Calculated properties

Lu1 Te1 (P6̄m2, hexagonal) by PBEsol+SOC -> density of states within about 0.2 eV of the Fermi level 1.001 states/eV per atom, mean Fermi velocity 3.744 10⁵ m/s
KLaTi2O6 (Fm-3m) by MACE-MPA-0 (machine-learned potential) -> shear modulus (Hill average) 105.6 GPa, Young's modulus (Hill average) 265.4 GPa, energy relative to the Amm2 structure 55.31 meV/atom, Poisson's ratio (Hill average) 0.257, longitudinal speed of sound in a polycrystal 7.971 km/s, transverse speed of sound in a polycrystal 4.559 km/s
Ag2 Co4 Nb1 Ti1 (P4̄m2, tetragonal) by LDA (VWN) -> density of states within about 0.2 eV of the Fermi level 0.712 states/eV per atom, spin polarisation near the Fermi level -41.24 %, largest spin moment on one atom 0.265 μB
Co1 F6 Pt1 (P3̄1c, trigonal) by DFT-PBEsol (remark: doubtful: the gap is so narrow that the bands may be inverted) -> hole mass (harmonic mean over directions) 2.929 m_e
Pt1 S8 Sn1 V2 (P2/m, monoclinic) by HISS -> theoretical band gap 0.00 eV
O6 Rb1 Rh3 (C2/m, monoclinic) by DFT-PBEsol (remark: doubtful) -> formation energy -1.05 eV/atom
RaSnF6 (R-3) by PET-MAD-S 1.6+D3(BJ) (machine-learned potential) -> volume 15.2 Å³/atom
C₃H₃IN₂O₃ (P2₁/m, monoclinic), at 4.5 gigapascals by HSE06+D3(BJ) -> lowest optical phonon at the zone centre (negative if imaginary) 54.49 cm⁻¹